First-principles data

Calculations on In3GaN4 [R3m] with WC yield a formation energy per atom of -0.22 eV per atom.